Crystal  Space group  Case  Functional  Remark  Result
Zr2GaSb3  #115  Ta_Zr, site fraction 1/8  DFT-HSE06  -  density of states within about 0.4 eV of the Fermi level 0.287 states/eV per atom
orthorhombic Sr2CuO3  Immm, #71  B on the Cu site, 1/5 substitution  DFT-PBEsol  doubtful: the average over energy may be far from the value at the Fermi level itself, and can even change the other way  density of states within about 0.4 eV of the Fermi level 0.110 states/eV per atom
MgTi3N  #166  -  r²SCAN+SOC  -  density of states within about 0.4 eV of the Fermi level 0.707 states/eV per atom
SrCu2O3  #65  Hf_Cu, site fraction 1/12  DFT-r2SCAN  -  density of states within about 0.4 eV of the Fermi level 0.297 states/eV per atom
AuCuSi  #216  -  HSEsol  doubtful  density of states within about 0.4 eV of the Fermi level 0.335 states/eV per atom
Ba2Au5Ag5  #47  neutral V_Ba (next to 12 Ag and 6 Au), 24 atoms per supercell  DFT-PBEsol  -  density of states within about 0.4 eV of the Fermi level 0.324 states/eV per atom
fluorite-type PtAl2  -  Ag_Pt, site fraction 1/8  DFT-HSE06  -  density of states within about 0.4 eV of the Fermi level 0.335 states/eV per atom
Pd3Bi2S2  #199  -  DFT-PBEsol  -  density of states within about 0.4 eV of the Fermi level 0.283 states/eV per atom
MgTaNi2  #123  Zr_Ta, site fraction 1/8  DFT-r2SCAN  -  density of states within about 0.4 eV of the Fermi level 0.616 states/eV per atom
NbCo4Ni  F-43m  neutral Nb vacancy, 24-atom cell  DFT (LDA)  -  density of states within about 0.4 eV of the Fermi level 1.537 states/eV per atom; spin polarisation near the Fermi level -57.34 %; net spin moment of the cell 21.7 μB; largest spin moment on one atom 1.359 μB
CoB  #62  -  DFT-r2SCAN  -  density of states within about 0.4 eV of the Fermi level 0.350 states/eV per atom; shear modulus (Hill average) 163.5 GPa; Young's modulus (Hill average) 420.3 GPa; Poisson's ratio (Hill average) 0.285; longitudinal speed of sound in a polycrystal 8.424 km/s; transverse speed of sound in a polycrystal 4.619 km/s
MnAl2  Fddd  Si substituting for Al, 6.25% Si  DFT-HSE06  doubtful: the cells may differ in a second way, such as a distortion that only some of them made, so their differences needn't come from the stated change  density of states within about 0.4 eV of the Fermi level 0.453 states/eV per atom; spin polarisation near the Fermi level -31.14 %; net spin moment of the cell 28.55 μB; largest spin moment on one atom 3.989 μB
NaCl-type InSe  -  In-site vanadium, 25% V substitution  r²SCAN+SOC  -  density of states within about 0.4 eV of the Fermi level 0.454 states/eV per atom; net spin moment of the cell 3.03 μB; largest spin moment on one atom 2.742 μB; largest orbital moment on one atom, in size 0.024 μB
AuCu6Ga  #187  -  SCAN  -  density of states within about 0.4 eV of the Fermi level 0.266 states/eV per atom
V2AlC MAX phase  P63/mmc  Cu substituting for Al, 25% Cu  DFT-PBEsol  -  density of states within about 0.4 eV of the Fermi level 0.566 states/eV per atom
hexagonal MgB2  -  Bi_Mg, 12.5% Bi substitution  r²SCAN+SOC  -  density of states within about 0.4 eV of the Fermi level 0.201 states/eV per atom
Ba2MoO4  #139  neutral B_i, 35 atoms per supercell  DFT-r2SCAN  -  density of states within about 0.4 eV of the Fermi level 0.357 states/eV per atom
rhombohedral Sb  #166  -  DFT-r2SCAN  doubtful: the k-mesh, or the interpolation on it, may be too coarse  density of states within about 0.4 eV of the Fermi level 0.131 states/eV per atom
Mo7RuN8  #156  neutral V_Mo (site 1 of 3), 32 atoms per supercell  DFT-PBEsol  -  density of states within about 0.4 eV of the Fermi level 0.408 states/eV per atom
Ge4Si11C  #8  -  GFN1-xTB (tight binding)  -  density of states within about 0.4 eV of the Fermi level 0.106 states/eV per atom
NbAu2  P6/mmm  Sn substituting for Au, 1 in 18  DFT-HSE06  -  density of states within about 0.4 eV of the Fermi level 0.416 states/eV per atom
Hf4Cr2CN5  P-3m1  neutral N vacancy (next to 6 Cr), 48-atom cell  DFT-PBEsol  -  density of states within about 0.4 eV of the Fermi level 0.338 states/eV per atom; spin polarisation near the Fermi level 5.13 %; largest spin moment on one atom 2.062 μB
Hf3AuN  #221  neutral V_Au, 40 atoms per supercell  r²SCAN+D3(BJ)-ATM  -  density of states within about 0.4 eV of the Fermi level 0.506 states/eV per atom
Ta2WMo2Si3  #15  -  DFT-r2SCAN  -  density of states within about 0.4 eV of the Fermi level 0.463 states/eV per atom